DFT results

Q: What does DFT (r2SCAN) give for orthorhombic Sr₂PtCuAl₄ in No. 38?
A: The density of states at the Fermi level with spin-orbit coupling is 0.45 per eV per atom.

Task: estimate the DFT (r2SCAN) result for Ti3Ta3N in Fd-3m.
Answer: density of states at the Fermi level with spin-orbit coupling 0.93 per eV per atom and SOC-corrected cohesive energy 6.20 eV/atom